Simulation summary

[r²SCAN] KRb3Cl4F4 [Amm2]: average volume per atom = 24.1 Å3/atom
[GGA-PBEsol] Mg3ZnO4 [R-3m], +1.6% uniaxial strain along [1-100], other dimensions held: ΔE vs. the undeformed cell = 2.179 meV/atom, uniaxial normal stress (compression negative) = 4.976 GPa
[SevenNet-l3i5 (machine-learned potential)] Ba2Ta2O7 [Imma]: wavenumber of the lowest-lying optical phonon at the Brillouin zone centre (negative if imaginary) = -60.17 cm^-1
[WC] Na3Li2InO4 [C2]: conduction-band effective mass = 0.38 mₑ
[PET-MAD-S 1.6 (machine-learned potential)] Al4GaPAs4 [R3m]: E_form = -0.60 eV/atom
[HISS] Sn2PbSiO8 [Cmm2]: calculated band gap = 3.21 eV
[LDA (VWN)] Hf2TiRh3Ni2B [Amm2] (remark: doubtful: it includes the strain energy of another functional's geometry): enthalpy of mixing ΔH_mix from the P-62m end members Hf3Rh3Ni2B and Ti3Rh3Ni2B = 13.46 meV/atom
[PET-OMAD-S (machine-learned potential)] Mg4IrCu [I422]: elastic stiffness constant C44 = 35.81 GPa, Poisson's ratio (Hill) = 0.302, longitudinal sound velocity vl (polycrystalline) = 4.491 km/s, transverse wave speed cT in a polycrystalline solid = 2.391 km/s, Debye temperature from elastic constants = 304.6 K